crystal, method, work of separation [J/m²], shortest distance across [Å], contact potential [eV]
Pm-3m TiIr3(100) on Fm-3m TiC(100), r2SCAN+rVV10, 4.24, 2.02, 0.442
hexagonal TaB2 (10-12)/orthorhombic YGe3 (010), r2SCAN+rVV10, 3.61, 2.22, -0.930